Calculated properties

Task: estimate the DFT (r2SCAN) result for CuTa2Te4 [No. 6].
Answer: plasma frequency 2.25 eV, square root of the mean-square Fermi velocity 3.41 ×10⁵ m/s, ρ_0λ product 35.9 ×10⁻¹⁶ Ω m², lowest Drude plasma frequency 1.53 eV, largest principal plasma frequency 3.15 eV and ρλ along the most favorable axis 19.9 ×10⁻¹⁶ Ω m²